Computed values

Sr2ZrTiO6 (Amm2, #38); PBEsol (remark: doubtful); orientationally averaged effective hole mass (harmonic average): 1.311 mₑ
Al4PAs2Sb (Pmm2), +3% biaxial strain in the (001) plane, other dimensions held; LDA (remark: doubtful); orientationally averaged effective hole mass (harmonic average): 0.384 mₑ
Cd2Zn3S4Se (R3m, #160), external pressure of 1.5 GPa; r²SCAN; orientationally averaged effective hole mass (harmonic average): 0.374 mₑ
CdZnTe2 (P3m1, #156); mBJ; orientationally averaged effective hole mass (harmonic average): 0.382 mₑ